Relaxed structures from a DFT study of CH2CCHCHCHCCH adsorbed on Rh(100)

They can include metastable forms and reference structures, such as a clean host or a free molecule. Learned potentials proposed many of the starting structures, and made any amorphous part.

A slab (C7H6Rh80), relaxed in rev-vdW-DF2 with the first 48 atoms held:
93
Lattice="10.7803 0 0 0 10.7803 0 0 0 22.5" pbc="T T F"
Rh 0 0 6
Rh 2.695 0 6
Rh 5.39 0 6
Rh 8.085 0 6
Rh 0 2.695 6
Rh 2.695 2.695 6
Rh 5.39 2.695 6
Rh 8.085 2.695 6
Rh 0 5.39 6
Rh 2.695 5.39 6
Rh 5.39 5.39 6
Rh 8.085 5.39 6
Rh 0 8.085 6
Rh 2.695 8.085 6
Rh 5.39 8.085 6
Rh 8.085 8.085 6
Rh 1.347 1.347 7.906
Rh 4.043 1.347 7.906
Rh 6.738 1.347 7.906
Rh 9.433 1.347 7.906
Rh 1.347 4.043 7.906
Rh 4.043 4.043 7.906
Rh 6.738 4.043 7.906
Rh 9.433 4.043 7.906
Rh 1.347 6.738 7.906
Rh 4.043 6.738 7.906
Rh 6.738 6.738 7.906
Rh 9.433 6.738 7.906
Rh 1.347 9.433 7.906
Rh 4.043 9.433 7.906
Rh 6.738 9.433 7.906
Rh 9.433 9.433 7.906
Rh 0 0 9.811
Rh 2.695 0 9.811
Rh 5.39 0 9.811
Rh 8.085 0 9.811
Rh 0 2.695 9.811
Rh 2.695 2.695 9.811
Rh 5.39 2.695 9.811
Rh 8.085 2.695 9.811
Rh 0 5.39 9.811
Rh 2.695 5.39 9.811
Rh 5.39 5.39 9.811
Rh 8.085 5.39 9.811
Rh 0 8.085 9.811
Rh 2.695 8.085 9.811
Rh 5.39 8.085 9.811
Rh 8.085 8.085 9.811
Rh 4.039 1.334 11.743
Rh 6.734 1.344 11.737
Rh 1.342 1.351 11.738
Rh 9.437 1.351 11.731
Rh 1.334 4.047 11.727
Rh 4.051 4.042 11.722
Rh 6.748 4.041 11.726
Rh 9.441 4.052 11.747
Rh 1.343 6.74 11.72
Rh 4.047 6.745 11.72
Rh 6.735 6.738 11.743
Rh 9.432 6.727 11.732
Rh 1.353 9.443 11.724
Rh 4.039 9.424 11.737
Rh 6.74 9.436 11.728
Rh 9.433 9.433 11.724
Rh 2.697 2.703 13.533
Rh 8.076 8.093 13.543
Rh 0.014 0.005 13.616
Rh 2.737 0.043 13.604
Rh 8.098 0 13.551
Rh 5.398 2.706 13.553
Rh 8.089 2.7 13.552
Rh 10.776 2.7 13.562
Rh 2.689 5.322 13.583
Rh 5.394 5.405 13.634
Rh 8.09 5.385 13.559
Rh 5.381 8.066 13.65
Rh 10.709 8.089 13.595
Rh 5.408 10.764 13.554
Rh 0.041 5.43 13.676
Rh 2.713 8.139 13.738
C 3.279 6.688 15.043
C 4.704 6.734 15.078
C 1.292 8.655 15.086
C 1.155 10.094 15.299
H 2.153 10.622 15.488
C 2.278 5.855 15.634
C 0.469 7.623 15.639
C 0.855 6.21 15.65
H 5.256 6.737 16.033
H 0.501 10.427 16.127
H 2.582 5.016 16.272
H 0.234 5.571 16.29
H 10.409 7.899 16.29

A slab (C7H6Rh80), relaxed in rev-vdW-DF2 with the first 48 atoms held:
93
Lattice="10.7803 0 0 0 10.7803 0 0 0 22.5" pbc="T T F"
Rh 0 0 6
Rh 2.695 0 6
Rh 5.39 0 6
Rh 8.085 0 6
Rh 0 2.695 6
Rh 2.695 2.695 6
Rh 5.39 2.695 6
Rh 8.085 2.695 6
Rh 0 5.39 6
Rh 2.695 5.39 6
Rh 5.39 5.39 6
Rh 8.085 5.39 6
Rh 0 8.085 6
Rh 2.695 8.085 6
Rh 5.39 8.085 6
Rh 8.085 8.085 6
Rh 1.347 1.347 7.906
Rh 4.043 1.347 7.906
Rh 6.738 1.347 7.906
Rh 9.433 1.347 7.906
Rh 1.347 4.043 7.906
Rh 4.043 4.043 7.906
Rh 6.738 4.043 7.906
Rh 9.433 4.043 7.906
Rh 1.347 6.738 7.906
Rh 4.043 6.738 7.906
Rh 6.738 6.738 7.906
Rh 9.433 6.738 7.906
Rh 1.347 9.433 7.906
Rh 4.043 9.433 7.906
Rh 6.738 9.433 7.906
Rh 9.433 9.433 7.906
Rh 0 0 9.811
Rh 2.695 0 9.811
Rh 5.39 0 9.811
Rh 8.085 0 9.811
Rh 0 2.695 9.811
Rh 2.695 2.695 9.811
Rh 5.39 2.695 9.811
Rh 8.085 2.695 9.811
Rh 0 5.39 9.811
Rh 2.695 5.39 9.811
Rh 5.39 5.39 9.811
Rh 8.085 5.39 9.811
Rh 0 8.085 9.811
Rh 2.695 8.085 9.811
Rh 5.39 8.085 9.811
Rh 8.085 8.085 9.811
Rh 1.349 1.337 11.726
Rh 6.734 1.345 11.728
Rh 4.046 1.351 11.737
Rh 9.432 1.35 11.743
Rh 1.348 4.034 11.722
Rh 4.056 4.046 11.742
Rh 6.746 4.046 11.737
Rh 9.426 4.039 11.72
Rh 4.039 6.743 11.738
Rh 6.728 6.732 11.724
Rh 9.431 6.742 11.72
Rh 1.343 6.751 11.727
Rh 1.338 9.424 11.747
Rh 4.039 9.428 11.731
Rh 6.737 9.432 11.724
Rh 9.444 9.434 11.732
Rh 8.077 0.009 13.543
Rh 2.687 5.388 13.532
Rh 2.684 2.687 13.553
Rh 5.406 2.676 13.553
Rh 8.105 2.704 13.65
Rh 10.765 2.692 13.635
Rh 5.347 5.348 13.604
Rh 0.069 5.396 13.583
Rh 2.69 8.089 13.562
Rh 5.385 8.071 13.617
Rh 8.081 8.157 13.595
Rh 0.006 10.775 13.559
Rh 2.69 10.776 13.552
Rh 5.39 10.768 13.552
Rh 8.031 5.372 13.738
Rh 10.741 8.044 13.676
C 9.483 4.806 15.043
C 9.436 3.382 15.078
C 7.515 6.794 15.086
C 6.077 6.93 15.3
H 5.547 5.933 15.488
C 10.315 5.808 15.634
C 8.547 7.617 15.639
C 9.96 7.231 15.65
H 9.431 2.831 16.034
H 5.745 7.583 16.13
H 0.373 5.503 16.273
H 10.599 7.852 16.29
H 8.271 8.458 16.288
